Compound & Case & Method & H–H bond length in the adsorbate [angstrom] \\
\hline
H$_2$ on Ir(111) with 2.5 preadsorbed MeCp ligands per nm² & in-plane cell area 1.61 nm² & rev-vdW-DF2 & 0.75 \\